Compound & Method & Remark & Shortest bond from adsorbate Ir to surface Ir [Å] & Shortest bond from adsorbate C to surface Ir [Å] & Longest Ir-C bond length within the adsorbate [Å] & C-C bond length within the adsorbate [Å] & Longest C-O bond length within the adsorbate [Å] & Ir-O bond length within the adsorbate [Å] \\
\hline
adsorbed Ir(C₂H₄)(CO)₃ on Ir(111) & rev-vdW-DF2 & a ligand is bound by another atom than usual; some starts fell apart, so it may be short-lived & 2.62 & 1.99 & 2.18 & 1.42 & 1.25 & 2.26 \\